DFT results

amorphous SiO$_{2}$ slab bearing 4.1 OH per square nanometer of surface, loss peak (mostly the bend of OH bonded to Hf and Si) in the infrared difference spectrum (after less before, reacting groups only, field normal to the surface, 20 cm-1 line width) of the step O-H* + O-HfCl3* → (O)2HfCl2* + HCl (earlier: HfCl4 binds at O-H and loses Cl as HCl), 1.5 nm² supercell | r2SCAN+rVV10 (remark: not checked against measurements; one small patch, and a learned potential made the glass; the product may have lower forms) | infrared (IR) absorption intensity lost per simulation cell, as for one line of the same height: 88 km/mol
T-phase (P42/nmc) ZrO$_{2}$ (100) film with 5 layers of metal ions and vacuum on both sides, Miller indices referred to a 3.6 × 3.6 × 5.2 Å cell, clean surface | HSE06 on r2SCAN+rVV10 geometries (remark: not checked against measurements; the k-mesh can miss a band edge) | ionization energy averaged over both surfaces: 6.11 eV | electron affinity χ (two-surface average): 1.50 eV | computed E$_{g}$ (counting any surface states): 4.6 eV
Ta(CH$_{3}$O)$_{2}$(NH$_{3}$)* → Ta(CH$_{3}$O)$_{2}$* + NH$_{3}$* on the N-terminated ε-TaN(10$\bar{1}$1) surface | r2SCAN+rVV10//rev-vdW-DF2 (remark: this method puts whole depositions too far uphill) | reaction energy at infinite separation of the adsorbed species: -0.64 eV
Co (cobalt) (Fm$\bar{3}$m), substrate-free layer, 0.49 nm thick, parallel to the (110) plane, 4 ML thick | r2SCAN on rescaled PBEsol geometries (remark: not checked against measurements) | excess energy with respect to bulk at 0 K: 0.729 eV/atom | (E − E$_{bulk}$)/A at 0 K (A the nominal surface area): 2.68 J m-2
F at the Σ9 (114)[1-10] symmetric tilt grain boundary in fcc Rh, substituting for Rh 2.2 Å from the boundary plane, one solute atom per 1.23 nm² | r²SCAN (remark: this method missed its lab check) | E$_{seg}$ relative to a substitutional site in bulk Rh (negative if bound): -0.66 eV
monoclinic gallium oxide, substitutional C impurity at the Ga site (C$_{\mathrm{Ga}}$), tetrahedral Ga site, +1 charge state, off-center C | r²SCAN | shortest C–O distance among the neighbors of C and of its initial site: 1.29 Å | radial force constant for the shortest C–O contact (counting O atoms neighbouring C or its unrelaxed site): 33.6 eV/Å² | C–O distance for the 2nd to 3rd nearest O atoms among the neighbors of C and of its initial site: 1.31 Å | k$_{stretch}$(C–O) for the 2nd–3rd nearest O neighbouring C or its starting site: 26.6 eV/Å² | d(C–O) for the 4th closest O atom among the neighbours of C and of its initial site: 2.57 Å | C–O bond-stretching force constant (4th closest O atom among the neighbours of C and of its original site): -1.8 eV/Å²
wurtzite AlN with 6.25% Zn and 2.08% W on the cation sublattice, 0 GPa, Al$_{44}$Zn$_{3}$WN$_{48}$ quasirandom supercell, single configuration | r2SCAN+rVV10 (remark: the same calculation in HSE06 missed its lab check) | computed E$_{g}$ (counting any defect levels): 1.9 eV
single Cr atom on free-standing monolayer 1H-MoSe$_{2}$ with one Se of the top layer substituted by O, at the site where it settles coming from above | r2SCAN+rVV10 (remark: this method missed its lab check) | z − z$_{mid}$, with z$_{mid}$ the mid-plane of the sheet: 2.87 Å
gas-phase dissociative electron attachment e⁻ + C6H5Br → C6H4Br⁻ (SMILES Brc1[c]cccc1) + H, parent molecule: bromobenzene | r2SCAN-D4//ωB97X-D3(BJ) (remark: not checked against measurements) | thermochemical reaction threshold ΔE(0 K): 2.98 eV
a-In-Zn-O (cation ratio In:Zn = 2:1), O atom (bonded to 3 In and 1 Zn; 3.72 Å from the defect) at interstitial H (charge -1; as a hydroxyl; nearest metals In at 2.5 Å, In at 2.8 Å, In at 2.8 Å, In at 3.1 Å and In at 3.4 Å) | HSE06 on r2SCAN geometries (remark: such values missed their lab check; a learned potential made the glass; metals trap two of the electrons, and in HSE06 such forms are almost never as stable as charge +1; includes a lasting rearrangement of the glass; the sign means little, as η is near 1) | NQCC C_Q for ¹⁷O: -2.52 MHz
gaseous PH2⁺, singlet, cation of: phosphorus dihydride | ωB97X-D3(BJ) | zero-point vibrational energy: 0.374 eV
hydrogenated amorphous silicon carbonitride (SiCN:H) with 39% H (modelled as Si36N22C28H54), reaction Si-N + CH3OH → Si-OCH3 + H-N of one molecule with one Si-N bond, at the bond with the lowest transition state found | r2SCAN+rVV10 (remark: barely checked against measurements; the glass is a bond-switching model; probably about 0.2 eV too low, to judge by coupled cluster on molecules; the attacked bond doesn't fully break) | E$_{act}$ with respect to the molecule's most favorable state next to the bond: 0.92 eV